hafnium zirconium tin sulfide (HfZr2SnS8) (space group P3m1), Br_S (site 1 of 8), 1 out of 24 | revTPSS (remark: doubtful: it includes the strain energy of another functional's geometry) | energy of substitution 0.2 eV